Simulation summary

InSbTe3 (R3m) by PBE+D3(BJ) (remark: doubtful) => density of states within about 0.2 eV of the Fermi level 0.163 states/eV per atom
NbMn (R-3m) by PBE => density of states within about 0.2 eV of the Fermi level 0.989 states/eV per atom, mean Fermi velocity 4.502 10⁵ m/s
molybdenum tetraboride (Immm), (1 1 0) surface plane, 12.6 Å thick film by revPBE => density of states within about 0.2 eV of the Fermi level 0.206 states/eV per atom
Hf₂ZrC₃ (Immm), (0 0 1) surface plane, 5.0 Å thick film by PBE => density of states within about 0.2 eV of the Fermi level 0.533 states/eV per atom
B19 TiPt (Pmma), (100) surface, 6.9 Å film by PBEsol => density of states within about 0.2 eV of the Fermi level 1.220 states/eV per atom
AgAl₃ (P-6m2), (11-20) surface plane, 7.2 Å thick film by PBEsol (remark: doubtful) => density of states within about 0.2 eV of the Fermi level 0.449 states/eV per atom
Ta₂VC₃ (Immm), (0 0 1) surface plane, 18.6 Å thick film by r2SCAN => density of states within about 0.2 eV of the Fermi level 0.486 states/eV per atom
CoNiSi2 (Pmm2), (110) surface, 8.7 Å film by r2SCAN => density of states within about 0.2 eV of the Fermi level 0.527 states/eV per atom
SrSnP (P4/nmm), (1 0 0) surface plane, 6.5 Å thick film by r2SCAN => density of states within about 0.2 eV of the Fermi level 0.245 states/eV per atom
Li2Mg (Cmcm), (100) surface, 9.8 Å film by PBE+D3(BJ) => density of states within about 0.2 eV of the Fermi level 0.497 states/eV per atom
MnRh (Pm-3m) by PBE => density of states within about 0.2 eV of the Fermi level 0.801 states/eV per atom, spin polarisation near the Fermi level 77.97 %, largest spin moment on one atom 3.425 μB [experimental value: MnRh (tetragonal CuAu (L1_0) type, P4/mmm): ordered moment = 2.3 μB (for Mn, 77 K, neutron diffraction)]
Na3As-type rubidium arsenide (P6₃/mmc), (0001) surface plane, 21.8 Å thick film by PBE (remark: doubtful) => density of states within about 0.2 eV of the Fermi level 0.130 states/eV per atom
AuCu3-type ScIn₃ (Pm-3m), (1 1 1) surface plane, 5.1 Å thick film by WC (remark: doubtful) => density of states within about 0.2 eV of the Fermi level 0.953 states/eV per atom
WMo₂ (Fmmm), (0 0 1) surface plane, 13.3 Å thick film by LDA => density of states within about 0.2 eV of the Fermi level 0.782 states/eV per atom
VTaC₂ (P4/mmm), (1 1 0) surface plane, 6.5 Å thick film by PBE => density of states within about 0.2 eV of the Fermi level 0.661 states/eV per atom
TaSiC₂ (P6₃mc), (11-20) surface plane, 8.0 Å thick film by RPBE => density of states within about 0.2 eV of the Fermi level 0.331 states/eV per atom
TaCoSb (F-43m), (110) surface, 10.5 Å film by PBE (remark: doubtful) => density of states within about 0.2 eV of the Fermi level 0.474 states/eV per atom
4H-elemental silver, (0001) surface plane, 16.5 Å thick film by PW91 => density of states within about 0.2 eV of the Fermi level 0.285 states/eV per atom
tantalum hemicarbide, (10-10) film, ~8 Å thick by PBEsol => density of states within about 0.2 eV of the Fermi level 0.822 states/eV per atom
MgAl₄ (P-1), (0 1 0) surface plane, 4.7 Å thick film by LDA => density of states within about 0.2 eV of the Fermi level 0.425 states/eV per atom
NiAs, (11-20) film, about 7 Å thick, with Co for the outermost Ni by AM05 => density of states within about 0.2 eV of the Fermi level 0.603 states/eV per atom
face-centered cubic indium, (1 1 0) surface plane, 9.8 Å thick film by r²SCAN+D4 => density of states within about 0.2 eV of the Fermi level 0.555 states/eV per atom
HfZrSi2 (Pmc21) by r2SCAN => density of states within about 0.2 eV of the Fermi level 0.212 states/eV per atom
MnZnSe2 (P-3m1), (10-10) surface, 13.0 Å film by LDA => density of states within about 0.2 eV of the Fermi level 0.236 states/eV per atom, spin polarisation near the Fermi level -6.22 %, largest spin moment on one atom 4.538 μB